DFT-r2SCAN predicts that CeRhC2 in P43 has a mean atoms-in-molecules (AIM) basin volume for Ce of 19.1 Å3, a mean atoms-in-molecules (AIM) basin volume for Rh of 18.0 Å3 and a mean atoms-in-molecules (AIM) basin volume for C of 10.8 Å3. DFT-r2SCAN predicts that rhombohedral CaAl2O(BO3)2 in R-3c has a mean atoms-in-molecules (AIM) basin volume for Ca of 11.8 Å3, a mean atoms-in-molecules (AIM) basin volume for Al of 3.6 Å3, a mean atoms-in-molecules (AIM) basin volume for B of 1.6 Å3 and a mean atoms-in-molecules (AIM) basin volume for O of 17.8 Å3. DFT-r2SCAN gives tetragonal Sr2Cu4Ge3Sb in P-4m2 a mean atoms-in-molecules (AIM) basin volume for Sr of 18.3 Å3, a mean atoms-in-molecules (AIM) basin volume for Cu of 16.3 Å3, a mean atoms-in-molecules (AIM) basin volume for Ge of 22.1 Å3 and a mean atoms-in-molecules (AIM) basin volume for Sb of 26.0 Å3. r2SCAN+rVV10 predicts that monoclinic NH4Gd(C2O4)2·H2O in P2/c has a mean atoms-in-molecules (AIM) basin volume for N of 18.3 Å3, a mean atoms-in-molecules (AIM) basin volume for H of 2.5 Å3, a mean atoms-in-molecules (AIM) basin volume for Gd of 13.6 Å3, a mean atoms-in-molecules (AIM) basin volume for C of 5.0 Å3 and a mean atoms-in-molecules (AIM) basin volume for O of 16.3 Å3. r2SCAN+rVV10 gives triclinic C12H16FeN6O2S2 in P-1 a mean atoms-in-molecules (AIM) basin volume for Fe of 7.8 Å3, a mean atoms-in-molecules (AIM) basin volume for C of 9.6 Å3, a mean atoms-in-molecules (AIM) basin volume for O of 15.6 Å3, a mean atoms-in-molecules (AIM) basin volume for N of 14.3 Å3, a mean atoms-in-molecules (AIM) basin volume for H of 5.1 Å3 and a mean atoms-in-molecules (AIM) basin volume for S of 30.2 Å3. r2SCAN+rVV10 gives triclinic C10H16BrN2S4Sb in P-1 a mean atoms-in-molecules (AIM) basin volume for N of 10.8 Å3, a mean atoms-in-molecules (AIM) basin volume for H of 6.5 Å3, a mean atoms-in-molecules (AIM) basin volume for Sb of 24.3 Å3, a mean atoms-in-molecules (AIM) basin volume for C of 8.4 Å3, a mean atoms-in-molecules (AIM) basin volume for S of 28.3 Å3 and a mean atoms-in-molecules (AIM) basin volume for Br of 38.9 Å3. DFT-r2SCAN gives orthorhombic YbPdIn4 in Cmcm a mean atoms-in-molecules (AIM) basin volume for Yb of 18.6 Å3, a mean atoms-in-molecules (AIM) basin volume for Pd of 22.0 Å3 and a mean atoms-in-molecules (AIM) basin volume for In of 24.6 Å3. r2SCAN+rVV10 gives Tl2SrBr4 in C2/m a mean atoms-in-molecules (AIM) basin volume for Tl of 31.2 Å3, a mean atoms-in-molecules (AIM) basin volume for Sr of 19.2 Å3 and a mean atoms-in-molecules (AIM) basin volume for Br of 38.7 Å3.